DFT results

Q: What does PBEsol give for Pr₅Os₂Ag (I4/mcm)?
A: The shear modulus is 12 GPa and the Young's modulus is 34 GPa.

Q: What does r2SCAN give for Y₂ZnO₂ (I4/mmm)?
A: The shear modulus is 34 GPa and the Young's modulus is 88 GPa.

Task: estimate the r2SCAN result for Cu2CdSnSeS3 (Cm).
Answer: shear modulus 25 GPa and Young's modulus 66 GPa

Q: What does r2SCAN give for Ce₄MgN₅ (I4/mmm)?
A: The shear modulus is 77 GPa and the Young's modulus is 194 GPa.

Q: What does r2SCAN+D4 give for Ac₂Ga₂Te (R3̄m)?
A: The shear modulus is 41 GPa and the Young's modulus is 99 GPa.

Task: estimate the r2SCAN result for Sc₆Ni₂In (Immm).
Answer: shear modulus 32 GPa and Young's modulus 85 GPa

Task: estimate the r2SCAN result for Ho₅Tl₂Sb₂ (Cmce).
Answer: shear modulus 34 GPa and Young's modulus 87 GPa

Task: estimate the r2SCAN result for CaPd₄Si₃ (P2₁/m).
Answer: shear modulus 40 GPa and Young's modulus 108 GPa

Task: estimate the PBEsol result for WC-type hafnium monosulfide.
Answer: shear modulus 102 GPa and Young's modulus 254 GPa

Task: estimate the r2SCAN result for Sc₅Se₄ (I4/m).
Answer: shear modulus 26 GPa and Young's modulus 68 GPa

Q: What does r2SCAN give for MnFe₅Ge₃ (P3̄1m)?
A: The shear modulus is 32 GPa and the Young's modulus is 88 GPa.

Task: estimate the r2SCAN result for Zr2Pd2Au (I4/mmm).
Answer: shear modulus 50 GPa and Young's modulus 135 GPa

Task: estimate the r2SCAN+rVV10 result for CuIn2PS2 (I-4m2).
Answer: shear modulus 28 GPa and Young's modulus 75 GPa

Q: What does r2SCAN give for Sm₃GaS₆ (Cmc2₁)?
A: The shear modulus is 30 GPa and the Young's modulus is 79 GPa.

Task: estimate the r2SCAN result for CoPdSn₄ (P4/mmm).
Answer: shear modulus 36 GPa and Young's modulus 96 GPa

Task: estimate the r2SCAN+U result for LaCu₇O₁₂ (Im3̄).
Answer: shear modulus 96 GPa and Young's modulus 249 GPa

Q: What does PBEsol give for Pt₃In₇ (Im3̄m)?
A: The shear modulus is 49 GPa and the Young's modulus is 127 GPa.

Q: What does r2SCAN give for TiW₅ (Cmmm)?
A: The shear modulus is 111 GPa and the Young's modulus is 293 GPa.

Task: estimate the r2SCAN result for TiNiSi-type MnCoSi.
Answer: shear modulus 93 GPa and Young's modulus 236 GPa

Q: What does r2SCAN give for MgCd₃Te₄ (I4̄2m)?
A: The shear modulus is 14 GPa and the Young's modulus is 37 GPa.

Task: estimate the r2SCAN+rVV10 result for CuAl2-type Ta₂Ni (I4/mcm).
Answer: shear modulus 102 GPa and Young's modulus 267 GPa

Task: estimate the r2SCAN result for ZnCN2 (R-3m).
Answer: shear modulus 34 GPa and Young's modulus 93 GPa

Task: estimate the r2SCAN result for ScNb₂B₆ (P6/mmm).
Answer: shear modulus 229 GPa and Young's modulus 530 GPa

Q: What does r2SCAN give for ScHf₄N₅ (I4/m)?
A: The shear modulus is 179 GPa and the Young's modulus is 439 GPa.